Computed values

Crystal  Space group  Case  Functional  Remark  Result
an isolated pair of neutral Cd and Os atoms  -  lowest electronic state found, classical scattering by the repulsive part of the potential, Os striking Cd at rest, by laboratory energy  scalar-relativistic r2SCAN  not checked against measurements  nuclear stopping cross-section S_n(E) at E = 269 eV 683 eV Å²; nuclear stopping cross-section S_n(E) at E = 808 eV 1330 eV Å²; nuclear stopping cross-section S_n(E) at E = 2692 eV 2580 eV Å²; nuclear stopping cross-section S_n(E) at E = 8077 eV 4400 eV Å²
hydroxylated wurtzite ZnO(0001) (5.6 bridging OH/nm²)  -  C atom (in C3H9Si; bonded to 3 H and Si; one of 3 alike) of the adsorbed product of the step O-H* + SiMe3(NMe2) → O-SiMe3* + HNMe2, 0.92 nm⁻² coverage  r2SCAN+rVV10  the slab has an unscreened polarization field; the product may have lower forms  C-H bond length (min) 1.09 Å; maximum C–H bond length 1.10 Å; interatomic distance between bonded C and Si atoms 1.88 Å; height z (z = 0 at the top heavy atom of the adsorbate-free surface) 1.7 Å
a-SiO_x with x = 1.5 (simulation cell: Si₄₄O₆₆)  -  reaction Si-Si + HF → Si-F + H-Si of one molecule with one Si-Si bond, for cleavage of one 2.42 Å bond chosen for its low TS energy, with attack on Si bound to 2 O and 2 Si, the leaving-group Si joined to 2 O and 2 Si at 101°, 105° and 125° to the cleaved bond  r2SCAN on r2SCAN+rVV10 geometries  barely checked against measurements; the glass is a bond-switching model; other bonds change too; probably about 0.2 eV too low, to judge by coupled cluster on molecules  transition-state energy relative to the gas-phase molecule and pristine glass 0.73 eV; barrier to reaction from the molecule's energetically most favourable state beside the bond 1.02 eV
CuAl(100) surface  C2/m, #12  outer planes as cut: Al/Cu/AlCu/Cu at depths of 0.0/0.1/1.2/2.3 Å, axes: 12.1 × 4.1 × 6.9 Å  RPBE//rev-vdW-DF2  not checked against measurements  E_vac − E_F 4.01 eV
amorphous Al₂O₃ surface bearing 7.2 OH groups per nm²  -  inhibitor layer of hexafluoroacetylacetone (enol) (bound by Hhfac + OH* → C5HO2F6* + H2O), inhibitor coverage 0.9 nm⁻² (molecules), 1.11 nm² cell  r2SCAN+rVV10  one patch of a glass that a learned potential made; the slab has a lower form  slab E_HOMO (vacuum level = 0) -6.59 eV; E_CBM − E_vac of the slab -3.50 eV
3C-silicon carbide  F4̄3m, #216  Pd incorporated on the Si sublattice (Pd(Si))  r2SCAN with HSE06 band edges  less sure for a partly filled d or f shell  (2+/+) charge transition level above the VBM 0.74 eV; (2+/+) charge transition level below the CBM 1.49 eV; (+/0) charge transition level above the VBM 1.23 eV; (+/0) charge transition level below the CBM 1.00 eV; (0/-) charge transition level above the VBM 1.75 eV; (0/-) charge transition level below the CBM 0.47 eV
Si(110) surface with all other surface sites capped by H  -  reaction Cl* + H* → HCl(g) (recombinative desorption) at two top atoms that surface each other across a trough (Si-Cl and Si-H), 1.25 nm² surface cell  r2SCAN+rVV10  -  transition-state interatomic distance of the Cl–H bond made in the reaction 1.38 Å; TS bond length of the Si–H bond that is cleaved 2.05 Å; TS bond length of the Si–Cl bond that is cleaved 3.17 Å; lower bound on the imaginary frequency of the transition state 350 cm^-1
breaking of the In-As bond in a cluster model of InAs, In(OH)₂(H₂O)-AsH₂, on reaction with OH⁻ in the aqueous phase  -  3 additional explicit water molecules, 1 M etchant, hydrolysis  LC-ωPBE-D3(BJ)/SMD//B3LYP-D4  this method missed its lab check; the metal has fewer neighbors than in many solids, so may react far more easily than its film; the metal may hold too few waters; ωB97M-V's barriers on metals are below measured ones  maximum Gibbs energy rise from the reactants or any minimum to a later transition state at 25 °C 107.7 kJ/mol; lg(k/s⁻¹) per bond from Eyring theory at 25 °C and c(etchant) = 1 mol/L -6.1